crystal	case	functional	remark	result
β-Ga2O3 (010) surface without adsorbates	surface Ga atom (bonded to 5 O; 1.7 Å below the adsorbate-free surface's top heavy atom) beside reacted GaMe3 (split into C2H6Ga (on O) and CH3 (on Ga)), at a coverage of 0.73/nm²	r²SCAN ΔSCF on r²SCAN+rVV10 geometries	its lab check passed, but had no case like this; the surface is metastable, as it has a lower form; other products may be lower	Ga 2p3/2 binding energy shift relative to the substrate peak 0.35 eV; initial-state contribution to the Ga 2p3/2 core-level shift relative to the substrate peak 0.38 eV; ΔBE_final(Ga 2p3/2) vs. substrate peak -0.03 eV
adsorbate-free Rh(111)	Ga atom (in a molecule with no bond to the surface; bonded to 3 C) of intact adsorbed GaEt3, at a coverage of 1.01/nm²	r²SCAN ΔSCF on r²SCAN+rVV10 geometries	not checked against measurements; at best metastable, as a reacted form is lower; a charge-transfer final state, so the main line may lie higher	ΔBE(Ga 2p3/2) + Φ(adsorbate-free surface), relative to Ga coordinated to 3 C in gaseous GaEt3 -0.51 eV; final-state (screening) part of the Ga 2p3/2 shift (relative to Ga bonded to 3 C in gaseous GaEt3, after adding the adsorbate-free surface's work function) -2.17 eV
OH/H-terminated GaN(10-10) (one OH on each top-layer Ga, one H on each top-layer N)	surface Ga atom (bonded to 3 N, and to Cl of the adsorbate; 1.7 Å below the adsorbate-free surface's top heavy atom) beside reacted SiMe3Cl (split into C3H10OSi (with OH from the slab, with no bond to the surface) and Cl (on Ga)), at a coverage of 1.01/nm²	r²SCAN ΔSCF on r²SCAN+rVV10 geometries	its lab check passed, but had no case like this; other products may be lower	Ga 2p3/2 binding energy shift relative to the substrate peak 0.48 eV; initial-state contribution to the Ga 2p3/2 core-level shift relative to the substrate peak 0.27 eV; ΔBE_final(Ga 2p3/2) vs. substrate peak 0.21 eV
amorphous InGaZnO4 with 6.9 OH per nm²	surface Ga atom (bonded to 3 O, and to N of the adsorbate; 1.1 Å below the adsorbate-free surface's top heavy atom) beside intact adsorbed SiH2(NEt2)2, coverage 0.43 per nm²	HSE06 ΔSCF on r²SCAN+rVV10 geometries	its lab check passed, but had no case like this; one small patch, and a learned potential made the glass; the surface is metastable, as it has a lower form; at best metastable, as a reacted form is lower; a bond of the surface opens	Ga 2p3/2 binding energy shift relative to the substrate peak 0.49 eV